First-principles data

1. MoP (space group P-6m2): r2SCAN resistivity at 300 K 11.1 μΩ cm
2. tin disulfide (space group Pc): r2SCAN mean electron mass 0.58 electron masses
3. Bi$_{2}$Th$_{3}$Te (space group P4/mmm): r²SCAN+rVV10 computed band gap 0.00 eV
4. Sn$_{2}$AcKO$_{6}$ (space group R32): r2SCAN lowest optical vibration -70 cm⁻¹